Computed values

The band of the skeletal bend at N bonded to two C and Hf (mixed with the Hf-N stretch of N bonded to two C and Hf; one mode per cell) at the reacting site after the step Hf-O-H* + Hf(NMe2)4 → Hf-O-Hf(NMe2)3* + HNMe2 (earlier: HfCl4 binds at O-H and loses Cl as HCl, then H2O replaces the grafted group's Cl with OH, releasing HCl (three times)) on OH-terminated α-cristobalite SiO₂(101) with 4.9 single Si-OH groups per nm² (1.6 nm² cell) was studied in rev-vdW-DF2 (remark: not checked against measurements; the product may have lower forms), where its IR intensity per cell with the field normal to the surface equals 0.5 km/mol.